Computed values

r2SCAN+rVV10 run on HF-loaded (8.1 per nm²) GaN(10-10) with one OH bound to each top Ga and one H bound to each top N, removal of one surface atom as GaF3(g), surface area of 0.99 nm² per cell (remark: not checked against measurements; a rebuilt layer, which a real surface needn't reach; an upper bound) finished: energy cost of removal at the easiest site found, with any ligands abstracted from the surface = 4.59 eV
r2SCAN+rVV10 run on fluorinated monoclinic HfO2(-111) (restructured, F-bearing) after a surface uptake of 0.8 HF nm⁻², removal of one surface atom as HfF4(g), surface area of 1.31 nm² per cell (remark: not checked against measurements; a rebuilt layer, which a real surface needn't reach; an upper bound) finished: energy cost of removal at the easiest site found, with any ligands abstracted from the surface = 2.74 eV
rev-vdW-DF2//r2SCAN+rVV10 run on initially bare AlN(10-10), after adsorbing 9.7 HCl per nm², removal of one surface atom as AlCl3(g), 0.93 nm² cell (remark: not checked against measurements; a rebuilt layer, which a real surface needn't reach; an upper bound) finished: energy cost of removal at the easiest site found, with any ligands abstracted from the surface = 0.74 eV
r2SCAN+rVV10 run on rearranged form of bare C54-TiSi2(001), after adsorbing 23.0 O per nm², removal of one surface atom as TiO2(g), 1.57 nm² cell (remark: not checked against measurements; a rebuilt layer, which a real surface needn't reach; an upper bound) finished: energy cost of removal at the easiest site found, with any ligands abstracted from the surface = 10.13 eV
RPBE//r2SCAN+rVV10 run on initially clean β-Si3N4(10-10) surface after adsorption of 6.8 HBr molecules per nm², removal of one surface atom as NH3(g), surface area of 1.32 nm² per cell (remark: not checked against measurements; a rebuilt layer, which a real surface needn't reach; an upper bound) finished: energy cost of removal at the easiest site found, with any ligands abstracted from the surface = 4.55 eV
r2SCAN+rVV10 run on Br-covered Si(111) at 15.6 Br atoms/nm², starting from the clean (2×2) reconstruction with adatoms and rest atoms, removal of one surface atom as SiBr3(g), surface area of 1.53 nm² per cell (remark: not checked against measurements; a rebuilt layer, which a real surface needn't reach; an upper bound) finished: energy cost of removal at the easiest site found, with any ligands abstracted from the surface = 1.82 eV
RPBE//r2SCAN+rVV10 run on germanium (100)-(2×1) with a single hydrogen on each dimer atom, after 0.8 H per nm² are replaced by chlorine, removal of one surface atom as GeCl(g), surface area of 1.28 nm² per cell (remark: not checked against measurements; an upper bound) finished: energy cost of removal at the easiest site found, with any ligands abstracted from the surface = 3.75 eV
r2SCAN+rVV10 run on clean CoSi2(111) (Si-Co-Si trilayer at the surface) after uptake of 8.2 I/nm², removal of one surface atom as Co(g), surface area of 1.10 nm² per cell (remark: not checked against measurements; an upper bound) finished: energy cost of removal at the easiest site found, with any ligands abstracted from the surface = 6.56 eV